* GaIn2Cu3Se6 (C2): r²SCAN with spin-orbit coupling r2SCAN spin splitting at the conduction band minimum 0.000 meV, linear spin-splitting coefficient at the conduction band minimum (r2SCAN) 0.20 eV Å, Rashba contribution to the spin texture at the conduction band edge (r2SCAN) 0.00 %, single-axis share of the spin texture at the conduction band minimum in r²SCAN 52 %, overall weight of one spin axis in the CB-edge spin texture with the r2SCAN meta-GGA 52 %, valley splitting at the valence band maximum (r2SCAN) 0.000 meV